When CuSc₂O (space group R3m) is calculated with r2SCAN, the formation enthalpy is -1.52 eV per atom. When ordered GeS₀.₅Te₁.₅ (space group Cm) (under biaxial strain of +1.6% in the (001) plane) is calculated with r²SCAN+D3(BJ) (remark: doubtful: a label or description may not fit the structure that was computed; without LO-TO splitting), the maximum zone-center phonon frequency (no LO-TO splitting) is 379 1/cm. We ran r²SCAN+SOC on HfAuGa (space group P6̄m2) (remark: doubtful: it relaxed to a cell whose proportions differ from the given one's by over 8%) and found that its formation enthalpy is -0.61 eV per atom. When B₆Si (space group R3̄m) is calculated with HISS, the frequency of the lowest Γ-point optical mode (negative values denote imaginary frequencies) is 257.8 1/cm. When Hg₂Mg₂Se₃Te (space group P4̄m2) is calculated with MS1, the formation enthalpy is -0.78 eV per atom. When ordered Sn₀.₅Ge₀.₂Si₀.₃ (space group R3m) is calculated with GFN1-xTB (tight binding), the volume per atom is 27.6 Å3/atom. When NaScGeO4 (space group I-4) is calculated with PBEsol, the electron effective mass is 0.58 mₑ. When marcasite FeS₂ is calculated with PBEsol+DMFT, the long-time d-shell moment in the paramagnet (maximum over sites) is 0.000 μ_B and the largest unscreened (instantaneous) d-shell local moment is 1.414 μ_B. When BeCuAgGeTe₄ (space group I4̄) is calculated with r2SCAN, the formation enthalpy is -0.15 eV per atom. When Hg4Se3Te (space group Cm) is calculated with MACE-MPA-0 (machine-learned potential) (remark: without LO-TO splitting), the maximum zone-center phonon frequency (no LO-TO splitting) is 146 1/cm. We ran HSE06 on CaAg₂Sn₃ (space group P6/mmm) and found that its c33 is 111.9 GPa, its c44 is 1.09 GPa, its ν (Hill average) is 0.411, its longitudinal sound velocity v_l (polycrystalline) is 3.207 km/s, its S-wave velocity of the polycrystalline material is 1.248 km/s and its Debye temperature from elastic constants is 142.5 K. We ran LDA on CdCu₂SiSe₄ (space group I4̄2m) and found that its electron effective mass is 0.06 mₑ. We ran SevenNet-0 (machine-learned potential) on NiZrF₆ (space group R3̄) (remark: without LO-TO splitting) and found that its maximum zone-center phonon frequency (no LO-TO splitting) is 612 1/cm. When KNa₂Ag₃SbP (space group R3m) is calculated with PET-OMAD-S (machine-learned potential), the volume per atom is 24.4 Å3/atom. When ScPtPdIn (space group F-43m) (-2.4% biaxial strain in the (111) plane) is calculated with PBEsol (remark: without LO-TO splitting), the maximum zone-center phonon frequency (no LO-TO splitting) is 238 1/cm. We ran PBEsol on RbCdPBr₃Cl₃ (space group P1) and found that its shear modulus (VRH average) is 2.35 GPa, its Young's modulus (Voigt–Reuss–Hill average) is 5.91 GPa, its ν (Hill average) is 0.257, its longitudinal sound velocity v_l (polycrystalline) is 1.500 km/s and its S-wave velocity of the polycrystalline material is 0.858 km/s.